r2SCAN predicts that a (101) film of BaPt4Al4 (about 8 Å thick (on the ordered crystal's own axes), with Ga for the outermost Al) has a N(E) within ~0.2 eV of E$_F$ of 0.401 states/eV per atom.

HSE03+SOC predicts that TiNbMo(11-20) surface (space group P3m1) (6.7 Å thin film) has a N(E) within ~0.2 eV of E$_F$ of 1.073 states/eV per atom.

WC predicts that MoPt$_2$Ag(110) surface (space group P4/mmm) (5.9 Å thin film) has a N(E) within ~0.2 eV of E$_F$ of 0.635 states/eV per atom.

PBEsol gives Pd$_5$Cu$_4$(101) surface (space group I4/mmm) (10.1 Å thin film) a N(E) within ~0.2 eV of E$_F$ of 1.006 states/eV per atom.

r2SCAN predicts that ζ-Ti$_4$N$_3$(11-20) surface (4.5 Å thin film) has a N(E) within ~0.2 eV of E$_F$ of 0.632 states/eV per atom.

r2SCAN gives Sc$_3$RhNi$_2$(101) surface (space group P4/mmm) (9.0 Å thin film) (remark: doubtful) a N(E) within ~0.2 eV of E$_F$ of 0.618 states/eV per atom.

r2SCAN+SOC gives Hf$_3$TaRh$_2$(110) surface (space group P4/mmm) (4.6 Å thin film) a N(E) within ~0.2 eV of E$_F$ of 0.802 states/eV per atom.

r2SCAN gives the (001) surface of HfB (space group Cmcm) (11.2 Å film) a N(E) within ~0.2 eV of E$_F$ of 0.512 states/eV per atom.